When La1 Ni1 Sn2 in Cmcm (r2SCAN-optimized geometry with lattice parameters a < c < b) is calculated with r²SCAN+SOC + Boltzmann transport with a constant mean free path (remark: not checked against measurements), the transverse orbital magnetoresistance Δρ/ρ (averaged over three axes, with field times mean free path at 100 T nm) is 1.9 %, the transverse orbital magnetoresistance Δρ/ρ (averaged over three axes, with field times mean free path at 1000 T nm) is 47 %, the longitudinal orbital magnetoresistance Δρ/ρ (averaged over three axes, with field times mean free path at 100 T nm) is 0.80 % and the longitudinal orbital magnetoresistance Δρ/ρ (averaged over three axes, with field times mean free path at 1000 T nm) is 16 %.

When the gas-phase reaction CH3CH(CH3)NCHCHNC(CH2)CH3 → CH3C(CH2)NCHCHNC(CH3)CH3 + H is calculated with optB88-vdW//PBE0-D3(BJ) (remark: not checked against measurements), the reaction enthalpy at 298 K is 295.6 kJ/mol.

When the elementary step WO(C₂H₅)Cl₃* + * → WOCl₃* + C₂H₅* on W(110) is calculated with harmonic transition-state theory on rev-vdW-DF2 (remark: this method missed its lab check on barriers; a lower path, on which other bonds change too, may exist; only an estimate, as no saddle converged), the log10 of the forward rate constant in s⁻¹ (200 °C) is 0.9, the log10 of the forward rate constant in s⁻¹ (300 °C) is 2.9, the log10 of the forward rate constant in s⁻¹ (400 °C) is 4.3 and the log10 of the backward rate constant in s⁻¹ (300 °C, per site at unit coverages) is -5.1.

When the reaction O-H* + HfCl4 → O-HfCl3* + HCl at a full inhibitor layer of aniline (bound by aniline → C6H6N* + H*; 1.4 per nm²), less one molecule per cell, on SiO₂ (amorphous, dried, strained exposed Si, 1.4 free OH/nm²) (in-plane cell area 1.45 nm², pressure of the gas 10 Pa) is calculated with transition-state theory on rev-vdW-DF2//r²SCAN+rVV10 (remark: not checked against measurements; one patch of a glass that a learned potential made; the slab has a lower form; with estimated vibrations), the log10 of the net rate per site in s⁻¹, ignoring competing reactions (150 °C) is -0.2, the log10 of the net rate per site in s⁻¹, ignoring competing reactions (250 °C) is 0.2 and the log10 of the net rate per site in s⁻¹, ignoring competing reactions (350 °C) is 0.1.

We ran r²SCAN+rVV10+SOC on a vacancy of S beside a vacancy of S in the same plane in free-standing monolayer GaS (remark: such values missed their lab check) and found that its transition level above valence band (0/-1) is 1.67 eV, its transition level below conduction band (0/-1) is 1.13 eV, its transition level relative to the vacuum level (0/-1) is -4.82 eV, its transition level above valence band (-1/-2) is 2.72 eV, its transition level below conduction band (-1/-2) is 0.09 eV and its transition level relative to the vacuum level (-1/-2) is -3.77 eV.

We ran r²SCAN+rVV10 on a free-standing (1̄01) slab of monoclinic (P21/c) Hf₀.₅Zr₀.₅O₂ with 8 cation layers (cations ordered in alternating Hf and Zr planes, 3 H₂O per surface, in-plane cell area 35 Å²) (remark: not checked against measurements) and found that its surface stress along the cell's 5.21 Å edge (positive if tensile) is 1.59 N/m, its surface stress perpendicular to the cell's 5.21 Å edge (positive if tensile) is -0.84 N/m and its magnitude of the shear surface stress along the cell's 5.21 Å edge is 0.01 N/m.

When a hydrogen-for-oxygen substitution in IGZO in R3m (lattice site of multiplicity 3 and Wyckoff letter a, bonded to 1 Ga and 3 Zn, bond lengths averaging 1.98 Å) is calculated with DFT-r2SCAN, the distance from the H atom to its nearest neighbour, Zn (charge +1) is 1.89 Å and the displacement of the H atom from the lattice site (charge +1) is 0.38 Å.

We ran rev-vdW-DF2 on the boron atom adsorbed on the (110) surface of molybdenum (boron coverage of 1.8 nm⁻², most stable position) and found that its vibrational frequency of B in the fixed host (lowest of three modes) is 233 cm⁻¹, its vibrational frequency of B in the fixed host (middle of three modes) is 534 cm⁻¹ and its vibrational frequency of B in the fixed host (highest of three modes) is 551 cm⁻¹.

We ran DFT-r2SCAN on an extra H atom in amorphous Ta2N (mean over cells, at the highest saddle of the easiest endless path) (remark: a learned potential made the glass) and found that its distance from H to the nearest host atom is 1.89 Å and its coordination number of H is 4.3.

We ran DFT-HSE06 on a zirconium–hydrogen defect pair (Zr_Al–Hᵢ) in w-aluminium nitride (energetically preferred configuration in each charge state) (remark: not checked against measurements) and found that its transition level above valence band (0/-1) is 5.10 eV, its pressure coefficient of the transition level's height above the valence band (0/-1) is 12 meV/GPa and its pressure coefficient of the transition level's depth below the conduction band (0/-1) is 32 meV/GPa.

When an O atom (bonded to 1 In, 1 Ga and 1 Zn; 2.44 Å from the defect) at an O vacancy holding two H (charge +2; as one H on metal and a hydroxyl; the missing O was bonded to 1 In, 1 Ga and 1 Zn; nearest metals Ga at 2.1 Å, Zn at 2.5 Å, In at 2.7 Å, Zn at 3.3 Å and Ga at 3.5 Å) in amorphous InGaZnO_x (In/Ga/Zn molar ratio 1/3/6) is calculated with LAK on r²SCAN geometries (remark: such values missed their lab check; a learned potential made the glass), the quadrupole coupling C_Q of ¹⁷O is 4.10 MHz.

When the aqueous oxidation of the Si-H bond of Si(OSiH3)3-H (a cluster model of silicon's native oxide) by ClO⁻ (3 further explicit waters, etchant at 1 mol/L, multistep oxidation) is calculated with LC-ωPBE-D3(BJ)/SMD//B3LYP-D4 (remark: this method missed its lab check), the Gibbs energy of the reactant complex relative to the separated reactants (25 °C) is 42.7 kJ/mol, the Gibbs energy of the first transition state relative to the separated reactants (Si-O forms, 25 °C) is 48.7 kJ/mol, the Gibbs energy of the intermediate relative to the separated reactants (adduct, 25 °C) is 37.9 kJ/mol, the Gibbs energy of the second transition state relative to the separated reactants (H-O forms, Si-H breaks and O-Cl breaks, 25 °C) is 93.7 kJ/mol and the Gibbs energy of the product complex relative to the separated reactants (25 °C) is -401.7 kJ/mol.

We ran transition-state theory on rev-vdW-DF2//r²SCAN+rVV10 on the reaction O-H* + HfCl4 → O-HfCl3* + HCl at a full inhibitor layer of butanethiol (bound by BuSH + OH* → C4H9S* + H2O; 3.0 per nm²), less one molecule per cell, on hydroxylated ZrO₂(1̄11) in the monoclinic phase, with 4.5 bridging OH/nm² (in-plane cell area 1.33 nm², pressure of the gas 10 Pa) (remark: not checked against measurements; from a constrained structure, not a true saddle; the products lie above the transition state; with estimated vibrations) and found that its log10 of the net rate per site in s⁻¹, ignoring competing reactions (150 °C) is 2.0, its log10 of the net rate per site in s⁻¹, ignoring competing reactions (250 °C) is 4.0 and its log10 of the net rate per site in s⁻¹, ignoring competing reactions (350 °C) is 4.1.

We ran DFT-PBEsol on rutile TiO2 with 1 Ba for Ti and 2 interstitial H in 16 formula units (lowest arrangement found, stress-free, space group P1) (remark: not checked against measurements; the rutile cell is partly reconstructed; the rutile cell can't hold a distortion that may lower it) and found that its lowest zone-center optical phonon (50-atom cell, no LO-TO splitting) is 46 cm-1 and its highest zone-center optical phonon (50-atom cell, no LO-TO splitting) is 3314 cm-1.

We ran rev-vdW-DF2 on the surface reaction Al(C₂H₅)₃Cl* + Cu* → Al(C₂H₅)₂Cl* + Cu(C₂H₅)* on the Al-terminated (001) surface of θ-CuAl₂ (remark: this method puts whole depositions too far uphill; the surface itself rearranges) and found that its reaction energy (each species adsorbed separately) is -0.39 eV.

When the reaction AlH(acac)* → Al(acac)* + H* on Rh(111) (acac: acetylacetonate) is calculated with rev-vdW-DF2, the Al-H distance in the transition state (breaking bond) is 2.42 Å, the magnitude of the transition state's imaginary frequency (rigid slab) is 423 cm-1, the net Bader charge on the adsorbate in the transition state is 1.13 e and the zero-point correction to the forward barrier is -0.05 eV.